{"formula": "Ta2SnO6", "sg": "No. 15", "case": "(010) in-plane biaxial strain of -4.5%", "xc": "HSE06", "lattice constant a [angstrom]": 16.50, "unit-cell edge length b [angstrom]": 5.050, "c-axis lattice parameter [angstrom]": 5.316, "D_calc [g cm⁻³]": 8.651, "average nearest-neighbour interatomic distance [angstrom]": 1.922, "minimum first-shell distance around O [angstrom]": 1.856}
{"formula": "Pb2SnSiSb4", "sg": "I-4", "xc": "MS0", "formation energy from the elements [eV/atom]": 0.19}
{"formula": "Al2LiAgO4", "sg": "No. 187", "xc": "AK13", "calculated direct band gap [eV]": 3.969}
{"formula": "CaMgNiGa2", "sg": "P4/mmm", "xc": "HSE06", "N(E) within ~0.2 eV of EF [states/eV per atom]": 0.342}
{"formula": "Ca4As2HBr", "sg": "R-3m", "xc": "SCAN", "orientationally averaged effective hole mass (harmonic average) [m0]": 0.768}
{"formula": "WFeIr6", "sg": "No. 123", "xc": "PBEsol", "formation energy from the elements [eV/atom]": -0.22}
{"formula": "BiTlF6", "sg": "No. 225", "case": "under uniaxial strain of -2.4% in the [001] direction", "xc": "PBEsol", "atomic volume [Å3/atom]": 21.0}
{"formula": "BaZrV2O8", "sg": "No. 164", "xc": "TASK", "calculated direct band gap [eV]": 3.857}
{"formula": "WTeO6", "sg": "P4/mmm", "xc": "PBEsol", "formation energy from the elements [eV/atom]": -1.49}
{"formula": "Sb4GaAs5", "sg": "No. 82", "case": "with the lattice vectors of In4GaAs5", "xc": "LAK", "N(E) within ~0.2 eV of EF [states/eV per atom]": 0.457}
{"formula": "CrGeO3", "sg": "Pmma", "case": "spins alternating (100) planes", "xc": "r2SCAN+rVV10", "calculated direct band gap [eV]": 0.810}
{"formula": "Hf4ZrSe8Te2", "sg": "No. 156", "case": "pressurized to 6 GPa", "xc": "OFR2", "N(E) within ~0.4 eV of EF [states/eV per atom]": 0.190}
{"formula": "IrRh2Fe3Pt2", "sg": "Fmmm", "case": "on the lattice of IrRh2Fe3Co2", "xc": "LDA", "N(E) within ~0.2 eV of EF [states/eV per atom]": 1.239, "spin polarization ratio near the Fermi energy [%]": 3.74, "maximum atom-resolved spin moment [μB]": 2.457}
{"formula": "CsBrF2", "sg": "R-3m", "xc": "PBEsol", "remark": "doubtful", "orientationally averaged effective hole mass (harmonic average) [m0]": 3.256}
{"formula": "LuS2", "sg": "No. 12", "xc": "MACE-MPA-0 (machine-learned potential)", "bulk modulus B [GPa]": 79}
{"formula": "AuAgSn4", "sg": "No. 12", "xc": "PBEsol", "remark": "doubtful", "N(E) within ~0.4 eV of EF [states/eV per atom]": 0.392, "E − E(Imma) [meV/atom]": -2.69}
{"formula": "Al5As3Se3", "sg": "No. 25", "case": "pressurized to 1 GPa", "xc": "rev-vdW-DF2", "calculated direct band gap [eV]": 1.237}
{"formula": "ordered Hf1.5Ti1.5Ir", "sg": "No. 155", "xc": "LDA", "remark": "doubtful: it includes the strain energy of another functional's geometry", "formation energy from the elements [eV/atom]": -0.53}
{"formula": "MnPt2Co3", "sg": "No. 12", "xc": "HSE06", "net magnetic moment μ [μB/atom]": 1.85}
{"formula": "AuInF5", "sg": "No. 85", "xc": "rVV10", "formation energy from the elements [eV/atom]": -1.67}
{"formula": "ordered TiIn0.5Al0.5", "sg": "No. 123", "case": "(100) in-plane biaxial strain of +0.8%", "xc": "MACE-MPA-0 (machine-learned potential)", "strain energy [meV/atom]": 1.523, "average in-plane stress (σxx + σyy)/2 (tensile > 0) [GPa]": 1.718}
{"formula": "Sc2AuAl", "sg": "No. 123", "xc": "LDA", "N(E) within ~0.2 eV of EF [states/eV per atom]": 0.747, "average electron speed at the Fermi level [10⁵ m/s]": 3.144}
{"formula": "NbMo3CN3", "sg": "No. 156", "case": "(0001) in-plane biaxial strain of +0.8%", "xc": "LAK", "N(E) within ~0.2 eV of EF [states/eV per atom]": 0.318}
{"formula": "TaTiNi2", "sg": "No. 123", "xc": "LAK", "calculated VBM–CBM gap [eV]": 0.00}
{"formula": "Ti2Cr2CN3", "sg": "No. 35", "case": "+1.5% [001] uniaxial strain, lateral dimensions fixed", "xc": "MACE-MPA-0 (machine-learned potential)", "strain energy [meV/atom]": 1.885, "uniaxial normal stress (compression negative) [GPa]": 4.285}
{"formula": "Y2S2Se", "sg": "No. 166", "case": "with the lattice vectors of Bi2S2Se", "xc": "rMS-RPBEl", "calculated VBM–CBM gap [eV]": 2.70}
{"formula": "MnCuSn", "sg": "No. 107", "case": "pressurized to 8 GPa", "xc": "r²SCAN", "N(E) within ~0.2 eV of EF [states/eV per atom]": 0.509, "average electron speed at the Fermi level [10⁵ m/s]": 4.697, "spin polarization ratio near the Fermi energy [%]": -54.75, "maximum atom-resolved spin moment [μB]": 3.711}
{"formula": "B2 TiRu", "sg": "Pm-3m", "case": "-0.75% uniaxial strain along [111]", "xc": "MACE-MPA-0 (machine-learned potential)", "strain energy [meV/atom]": 0.577, "uniaxial normal stress (compression negative) [GPa]": -1.709}
{"formula": "Sc3Co2Ag3", "sg": "No. 189", "xc": "HSE06", "N(E) within ~0.2 eV of EF [states/eV per atom]": 0.540, "polycrystalline shear modulus in the Voigt-Reuss-Hill approximation [GPa]": 40.69, "Hill-averaged Young's modulus [GPa]": 107.2, "single-crystal elastic constant C11 [GPa]": 161.7, "single-crystal elastic constant C12 [GPa]": 84.06, "single-crystal elastic constant C13 [GPa]": 60.34}
{"formula": "HgSiSbAs", "sg": "No. 24", "xc": "PET-MAD-S 1.6 (machine-learned potential)", "atomic volume [Å3/atom]": 27.2}
{"formula": "CoNi2", "sg": "No. 12", "case": "under uniaxial strain of -1% in the [010] direction", "xc": "vdW-DF2", "net magnetic moment μ [μB/atom]": 0.92}
{"formula": "Cu3SbS4", "sg": "No. 215", "xc": "PBEsol", "N(E) within ~0.2 eV of EF [states/eV per atom]": 0.445}